First-principles data

[B2GP-PLYP-D3(BJ)//ωB97X-D3(BJ)] gas-phase dissociation ZnCl2(NMe3) → ZnCl(NMe3) + Cl (remark: not checked against measurements): bond dissociation energy at 0 K = 4.64 eV
[r2SCAN-D4//ωB97X-D3(BJ)] gas-phase dissociation Se(iPr)2 → Se(iPr) + iPr (remark: not checked against measurements): bond dissociation energy at 0 K = 2.32 eV
[ωB97M-V//ωB97X-D3(BJ)] reaction PbF3(g) → PbF2(g) + F(g) (remark: not checked against measurements): bond dissociation energy at 0 K = 1.44 eV
[PBE0-D3(BJ)//ωB97X-D3(BJ)] gas-phase dissociation Ru(C4H6) → Ru + 1,3-C4H6, ligand: butadiene (remark: not checked against measurements; an atom's spin-orbit lowering may be too small): bond dissociation energy at 0 K = 2.26 eV
[ωB97M-V//ωB97X-D3(BJ)] gas-phase dissociation CoMe(CO)4 → CoMe(CO)3 + CO (remark: not checked against measurements; a ground state's spin is unsure): bond dissociation energy at 0 K = 1.07 eV
[B2GP-PLYP-D3(BJ)//ωB97X-D3(BJ)] the gas-phase dissociation Ti(O)H → TiO + H (remark: not checked against measurements): bond dissociation energy at 0 K = 2.42 eV
[r2SCAN-D4//ωB97X-D3(BJ)] reaction OsOF3(g) → OsOF2(g) + F(g) (remark: not checked against measurements): bond dissociation energy at 0 K = 4.04 eV
[B2GP-PLYP-D3(BJ)//ωB97X-D3(BJ)] gas-phase dissociation GaCl2(OiPr) → GaCl2 + OiPr (remark: not checked against measurements): bond dissociation energy at 0 K = 3.84 eV